PBEsol ΔSCF on r²SCAN+rVV10 geometries gives a surface Ga atom (bonded to 5 O; 4.4 Å below the adsorbate-free surface's top heavy atom) beside intact adsorbed Si2Cl6 on a-InGaZnO$_{4}$ (6.9 OH/nm²) (θ = 0.86 nm⁻²) (remark: its lab check passed, but had no case like this; one small patch, and a learned potential made the glass; the surface is metastable, as it has a lower form; at best metastable, as a reacted form is lower; a bond of the surface opens) a Ga 2p3/2 chemical shift referenced to the substrate's own Ga 2p3/2 line of -0.05 eV.

RPBE//r²SCAN+rVV10 predicts that the etch step (*O)2SiF2 + HBr(g) → (*O)SiBrF2 + *OH (HBr breaking the Si-O back bond; once the site has reacted with 1 HF) on a-SiO$_{2}$ (4.1 OH/nm²) (1.45 nm² slab cell, reaction at the Si with starting bonds of 1.57 and 1.58 Å to F and 1.60 and 1.61 Å to O, of which the 1.61 Å one is cleaved) (remark: r2SCAN+rVV10 missed its lab check on barriers; one patch of a glass that a learned potential made; one site of one small amorphous model; the surface is metastable, as it has a lower form) has an activation barrier relative to the adsorbed reactants of 1.34 eV, an E$_{TS}$ (relative to separated reactants) of 1.34 eV and a reverse activation energy of 1.22 eV.

r²SCAN on r²SCAN+rVV10 geometries gives a surface Hf atom (bonded to 6 O, and to N of the adsorbate; 3.2 Å below the adsorbate-free surface's top heavy atom) beside intact adsorbed NH3 on a-HfO$_{2}$ (6.7 OH/nm²) (θ = 0.84 nm⁻²) (remark: one small patch, and a learned potential made the glass) a Bader atomic charge q(Hf) in the electronic ground state of 2.62 e and a final-state partial charge on Hf from Bader analysis, including the charge of the core hole of 2.76 e.

r²SCAN+rVV10 gives a gain peak (mostly the C-H stretch of CH3 bonded to N; the 4th highest in wavenumber of 4 such) in the infrared difference spectrum (after less before, reacting groups only, field normal to the surface, 20 cm-1 line width) of the step Hf(NMe2)4 → Hf(NMe2)3* + NMe2* on bare (0001)-oriented Ru (computational cell 1.0 nm² in area) (remark: such values missed their lab check in r2SCAN+rVV10; the product may have lower forms) a ν̃_harm of 2784 cm-1.

transition-state theory on rev-vdW-DF2//r²SCAN+rVV10 predicts that the reaction Si-H* + Ti(NMe2)4 → Si-Ti(NMe2)3* + HNMe2 (ligand exchange on a hydrogen-ended surface) on Si(100)-(2×1) with H-Si-Si-H surface dimers (slab model with a 1.18 nm² lateral cell) (remark: not checked against measurements; a lower path may exist) has a log10 of the surface reaction rate constant in s⁻¹, starting from the adsorbed state, at 100 °C of 5.2, a log10 of the surface reaction rate constant in s⁻¹, starting from the adsorbed state, at 200 °C of 6.9, a log10 of the surface reaction rate constant in s⁻¹, starting from the adsorbed state, at 300 °C of 7.9 and a log10 of the surface reaction rate constant in s⁻¹, starting from the adsorbed state, at 400 °C of 8.7.